Calculated properties

crystal & space group & theory & remark & result \\
\hline
Ag2 Sn3 Y2 & Cmcm & DFT-r2SCAN & - & interband contribution to ε$_2$ at 3 eV 17; interband contribution to ε$_2$ at 5 eV 6.8 \\
Co1 F6 Na1 Rb2 & Immm & DFT-HSE06 & - & maximum absolute local magnetic moment on Co (atomic-sphere integration) 3.22 μB; maximum absolute local magnetic moment on F (atomic-sphere integration) 0.11 μB \\
NbV2C & Cmcm & DFT-r2SCAN & - & Nb-4d N(E$_F$) per eV per Nb atom 0.34; V-3d N(E$_F$) per eV per V atom 0.61; C-2p N(E$_F$) per eV per C atom 0.043 \\
Al1 Hf2 In1 & P4/mmm & DFT-r2SCAN & - & In quadrupolar coupling constant C$_Q$ (absolute value) 246 MHz; highest pure quadrupole resonance frequency of indium 40.9 MHz; V$_{zz}$(Al) -2.84 ×10²¹ V/m²; EFG asymmetry parameter η at the Al site 0.00; Al quadrupolar coupling constant C$_Q$ (absolute value) 10.1 MHz; highest pure quadrupole resonance frequency of aluminum 3.02 MHz \\
Cu4 Ho3 Si4 & Immm & DFT-r2SCAN & - & bare Drude plasma energy 3.19 eV; minimum principal-axis bare plasma energy ħω_p,min 2.46 eV; lowest plasmon energy 16.17 eV; solar absorptance of an opaque sample 51 %; luminous transmittance of a 10 nm thick film 26 %; hyperbolic bandwidth 0.00 eV \\
C12H9BrClN3O4 & P-1 & DFT-HSE06 & - & calculated band-gap energy 2.91 eV \\
Ir1 Mg1 Rh1 Sc1 & F$\bar{4}$3m & DFT-r2SCAN & - & σ$_{abs}$/V for a small spherical nanoparticle in water at λ = 400–700 nm 23 μm²/μm³; σ$_{abs}$/V for a small spherical nanoparticle in water at λ = 700–1350 nm 5.9 μm²/μm³ \\
CuCrTiS4 & Cm & DFT-r2SCAN & - & mean local plus induced spin moment per Cr atom 3 μB \\
Ca4 In1 Zn1 & C2/c & DFT-r2SCAN & - & In quadrupolar coupling constant C$_Q$ (absolute value) 123 MHz; highest pure quadrupole resonance frequency of indium 19.0 MHz \\
Ca1 F6 K1 Mo1 & P$\bar{3}$1c & r²SCAN+U & - & saturation magnetic polarisation J$_s$ 0.22 T \\
Br1 Ca1 N1 Sr1 & R3m & DFT-r2SCAN & - & valence-band separation E$_{v1}$ − E$_{v2}$ 0.01 eV \\
Cl8 Cs1 Ge1 Mn2 & P$\bar{3}$ & r²SCAN+U+rVV10 & - & electron DOS effective mass 0.50 mₑ; CB effective density of states at 300 K 8.9e+18 per cm³; gap to the next-higher conduction band in the same spin channel 3.77 eV; energy offset to the CBM of the other spin channel 3.02 eV; hole effective mass m$_h$* 13 mₑ; hole density-of-states effective mass 11 mₑ \\
Ba1 Sr5 Zn6 & Cmmm & DFT-r2SCAN & - & interband contribution to ε$_2$ at 3 eV 3.6; interband contribution to ε$_2$ at 5 eV 3.9 \\
gamma-Ca2SiO4 & Pnma & DFT-r2SCAN & - & V$_{zz}$(Si) -1.52 ×10²¹ V/m²; EFG asymmetry parameter η at the Si site 0.69 \\
NaCl-type CeP & - & r²SCAN+rVV10 & metallic, and in good metals electrons carry most of the heat & ratio of bulk modulus to shear modulus 1.24; longitudinal wave velocity 4.95 km s⁻¹; v$_t$ 3.09 km s⁻¹; Debye sound velocity v$_D$ 3.40 km s⁻¹; Debye temperature (Θ$_D$) 343 K; κ$_{min}$ 0.71 W/(m K) \\
Ba1 O8 V2 Zr1 & C2/m & DFT-r2SCAN & - & O 2p orbital occupancy per atom 4.9; mean energy of the filled oxygen 2p states measured from the valence band edge -1.80 eV \\
TiRuP & Pnma & DFT-r2SCAN & - & V$_{zz}$(Ti) -2.37 ×10²¹ V/m²; EFG asymmetry parameter η at the Ti site 0.16; Ti quadrupolar coupling constant C$_Q$ (absolute value) 14.1 MHz; highest pure quadrupole resonance frequency of titanium 3.02 MHz; V$_{zz}$(Ru) 3.30 ×10²¹ V/m²; EFG asymmetry parameter η at the Ru site 0.11 \\
Ga5 La1 Pt3 & Pnma & DFT-r2SCAN & - & average volume of lanthanum atoms by Bader partitioning 21.3 Å^3; average volume of platinum atoms by Bader partitioning 23.2 Å^3; average volume of gallium atoms by Bader partitioning 13.8 Å^3 \\
Ba1 La2 O5 Sc1 & Immm & DFT-r2SCAN & - & bulk modulus B 123 GPa \\
Au7 Ca3 Ge4 & C2/m & DFT-r2SCAN & - & worst-axis ρ$_{0λ}$ 39.4 ×10⁻¹⁶ Ω m² \\
Cs1 H4 N1 O1 & P2$_1$/c & r²SCAN + SOC & - & SOC-induced valence-band spin splitting 0.00 meV; valence-band spin-splitting strength α$_v$ 0.00 eV Å; conduction-electron spin splitting 0.00 meV; CB spin-splitting coefficient α 0.00 eV Å \\
Bi1 Fr2 I6 In1 & Fm$\bar{3}$m & r²SCAN+rVV10 shifted to the HSE06 gap & - & zero-frequency electronic refractive index 3.13; optical dielectric constant 9.78; refractive index at 589 nm 2.61; energy at which direct absorption first reaches 1 per micrometre 0.52 eV; calculated offset of the absorption onset above the band gap 0.08 eV; energy at which direct absorption first reaches 10 per micrometre 1.31 eV \\
Ag7 S5 & C2/m & DFT-r2SCAN & - & mean net atomic charge of Ag from Bader analysis 0.48 e; mean net atomic charge of S from Bader analysis -0.68 e \\
Cu2 Mn2 Sb4 Sr3 & P$\bar{3}$m1 & r²SCAN+rVV10 shifted to the HSE06 gap & - & calculated offset of the absorption onset above the band gap 1.10 eV; energy at which direct absorption first reaches 10 per micrometre 2.17 eV; optical absorption coefficient for vertical transitions at a wavelength of 589 nm 8.4 per μm; ideal solar conversion efficiency of a 0.5 micron thick PV cell without phonon-assisted absorption 5.1 % \\